Q: What does optB88-vdW//rev-vdW-DF2 give for the cleavage of adsorbed NiCl2 to adsorbed NiCl plus adsorbed Cl on Ni-terminated δ-Ni2Si(100) (b < a < c) precovered to 22.9 Ni per nm² (surface cell area 1.05 nm²) (remark: the same calculation in rev-vdW-DF2 missed its lab check on clean surfaces' barriers; no saddle was found on the path)?
A: The maximum energy along the proposed path relative to the separately adsorbed products is 0.20 eV, the E_max(proposed path) − E(gas-phase reactant) is -4.15 eV and the ΔE_max of the proposed path (covered − clean surface, gas-phase reference) is -0.60 eV.

Task: estimate the RPBE//rev-vdW-DF2 result for the reaction Si3H8* → SiH3SiH2* + SiH3* on Si-terminated MnP-type RhSi(011) (axes b < a < c) precovered with 4.4 CH2CHCH2 per nm² (surface cell area 1.58 nm²) (remark: the layer rearranges into a higher form than its reference, and a lower one may exist; no saddle, and the path may rise further).
Answer: maximum energy along the proposed path relative to the separately adsorbed products 2.79 eV

Q: What does r²SCAN+rVV10//rev-vdW-DF2 give for the reaction Si2H6* → SiH3SiH2* + H* on Si-terminated NbSi2(10-12) precovered with 5.2 I per nm² (1.53 nm² cell) (remark: the same calculation in rev-vdW-DF2 missed its lab check on clean surfaces' barriers; the layer rearranges into a higher form than its reference, and a lower one may exist; no saddle, as the path falls straight to the products; the top lies below the separated reactants or products)?
A: The maximum energy along the proposed path relative to the separately adsorbed products is 0.65 eV.

Q: What does r²SCAN+rVV10//rev-vdW-DF2 give for O3* decomposition to O2* + O* over Ir(111) in the presence of coadsorbed ethylcyclopentadienyl (EtCp) at 1.2 nm⁻² (surface cell area 1.61 nm²) (remark: the same calculation in rev-vdW-DF2 missed its lab check on clean surfaces' barriers; no saddle, as the path falls straight to the products)?
A: The maximum energy along the proposed path relative to the separately adsorbed products is 2.22 eV and the E_max(proposed path) − E(gas-phase reactant) is -3.33 eV.

Task: estimate the r²SCAN+rVV10//rev-vdW-DF2 result for O3(ads) → O2(ads) + O(ads) on MeCp-covered Rh(211) (1.7 MeCp/nm²) (surface cell area 1.78 nm²) (remark: the same calculation in rev-vdW-DF2 missed its lab check on clean surfaces' barriers; the layer rearranges into a lower form than its reference; it may split as it lands; the layer has a lower arrangement that the search missed; no saddle was found on the path; the slab's lower magnetic state isn't used).
Answer: maximum energy along the proposed path relative to the separately adsorbed products 2.96 eV

Task: estimate the rev-vdW-DF2 result for the reaction SiH3CH3* → SiH2CH3* + H* on Si-terminated tetragonal WSi2(112) precovered with 18.5 W per nm² (1.24 nm² cell) (remark: this method missed its lab check on clean surfaces' barriers; an adsorbed state may be short-lived; the barrier may be far too high, as the path may not begin at the reactant's lowest pose; the layer is metastable; the barrier may be far too high, as the top wasn't joined to the reactant; no saddle, as the path falls straight to the products).
Answer: maximum energy along the proposed path relative to the separately adsorbed products 1.73 eV